At the r2SCAN meta-GGA level, Hf5Ga (Cmmm) shows an energy of formation of -0.14 eV/atom.
According to r²SCAN+U, Na2CdFeCl6 (P1) has an energy of formation of -1.58 eV/atom.
At the r2SCAN meta-GGA level, KAg4F7 (Cm) shows an energy of formation of -1.57 eV/atom.
At the r²SCAN+rVV10 level, C6H14I4N2O2Zn (P-1) shows an energy of formation of -0.42 eV/atom.